First-principles data

Within r2SCAN, Ti_Hf–Sr_Hf in baddeleyite-type HfO2 (most favourable atomic arrangement for each defect charge) (remark: the pair may not be bound; the supercell may bias an open shell's anisotropy; not checked against measurements) is found to have a slope of the formation energy with tensile biaxial strain in the (001) plane (charge -3, Fermi level at the valence band top) of -290 meV/% and a slope of the formation energy with tensile strain under uniaxial stress along [100] (charge -3, Fermi level at the valence band top) of -202 meV/%.